DFT results

* mercury zinc selenide (HgZnSe₂) in Pna2₁, no. 33: r2SCAN+rVV10 and r2SCAN largest longitudinal e 0.29 C/m², largest longitudinal d 5.2 pC/N, largest shear d 10.4 pC/N, size of hydrostatic d 1.3 pC/N, largest longitudinal g 38.1 mV m/N, largest thickness coupling k2 0.6 %
* NH₄BAsO₄F in Cc, no. 9: r2SCAN+rVV10 and r2SCAN largest longitudinal e 0.18 C/m², largest longitudinal d 3.5 pC/N, largest shear d 4.2 pC/N, size of hydrostatic d 3.5 pC/N, largest longitudinal g 85.8 mV m/N, largest thickness coupling k2 1.5 %